DFT results

Crystal  Space group  System  Method  Remark  Result
BiCo₂F₉  P321  -  MS0  -  DOS near E_F (about ±0.4 eV) 0.560 states/eV per atom; spin polarization near E_F -80.07 %; maximum atom-resolved spin moment 3.205 Bohr magnetons
Li₂Ti₃NbO₈  P4₃32  -  r²SCAN  -  DOS near E_F (about ±0.4 eV) 0.384 states/eV per atom; G_Hill 60.46 GPa; E_Hill 158.0 GPa; C11 197.7 GPa; C12 105.2 GPa; C44 72.33 GPa
NbTa₃Co₇Cu  P3m1  -  r²SCAN  -  DOS near E_F (about ±0.4 eV) 1.068 states/eV per atom; spin polarization near E_F -1.64 %; maximum atom-resolved spin moment 1.533 Bohr magnetons
SrCaCoMoO₆  I4̄  -  r²SCAN  -  DOS near E_F (about ±0.4 eV) 0.179 states/eV per atom; maximum atom-resolved spin moment 2.673 Bohr magnetons
La4PtSeS2  Imma  Imma order with 46% unlike pairs  GGA-PBEsol  -  DOS near E_F (about ±0.4 eV) 0.644 states/eV per atom; configurational energy (P2/m ordering taken as zero) 0.509 meV/atom
MoW₅Ir₄Ni₂  Cm  -  SOGGA  -  DOS near E_F (about ±0.4 eV) 0.753 states/eV per atom
Zr₄Fe₇Ge₆  Im3̄m  ε_biax = +3% in the (001) plane  GGA-PBEsol  doubtful  DOS near E_F (about ±0.4 eV) 0.800 states/eV per atom; spin polarization near E_F -30.94 %; maximum atom-resolved spin moment 1.260 Bohr magnetons; strain energy E_s 23.82 meV/atom; average in-plane stress (tensile positive) 8.614 GPa
Ba3V2O7  I4/mmm  no spin  GGA-PBEsol  -  DOS near E_F (about ±0.4 eV) 0.338 states/eV per atom
Mn₃Fe₃Pt₂Ni₄  P2/m  -  r²SCAN  -  DOS near E_F (about ±0.4 eV) 0.571 states/eV per atom; spin polarization near E_F -46.02 %; maximum atom-resolved spin moment 3.690 Bohr magnetons
TaMnIr2  Pmmm  -  LDA  not the ground state  DOS near E_F (about ±0.4 eV) 0.879 states/eV per atom; maximum atom-resolved spin moment 1.903 Bohr magnetons
Au3AgIn3Bi2  C2221  on the lattice of Au3AgIn3Sb2  GGA-PBEsol  -  DOS near E_F (about ±0.4 eV) 0.347 states/eV per atom
HfNbCS  P3m1  -  rev-vdW-DF2  -  DOS near E_F (about ±0.4 eV) 0.345 states/eV per atom
Pt₇Ni  Fm3̄m  alternating spin-up and spin-down (001) planes  r²SCAN  -  DOS near E_F (about ±0.4 eV) 1.329 states/eV per atom; maximum atom-resolved spin moment 1.023 Bohr magnetons
VMo₂TaS₈  P3m1  -  r²SCAN-L  -  DOS near E_F (about ±0.4 eV) 0.228 states/eV per atom; spin polarization near E_F -29.19 %; maximum atom-resolved spin moment 0.952 Bohr magnetons
PbSi₅Ge₆  P3m1  pressure: 0.5 GPa  HISS+SOC  -  DOS near E_F (about ±0.4 eV) 0.105 states/eV per atom
Y₄GeBiSe₂  Imma  pressure: 0.5 GPa  r²SCAN-L  -  DOS near E_F (about ±0.4 eV) 0.285 states/eV per atom